Task: estimate the hybrid DFT (HSE06) result for monoclinic (P21/c) ZrO2 with Y on 12.5% of the cation sites and compensating vacancies on 3.12% of the O sites, with the dopants filling adjacent cation planes in turn, normal to the polar phase's a axis (stress-free, Zr28Y4O62 cell) (remark: not checked against measurements).
Answer: smallest of the three pseudocubic lattice parameters 5.196 Å, intermediate axis length of the pseudocubic unit cell 5.211 Å and pseudocubic long-axis length 5.353 Å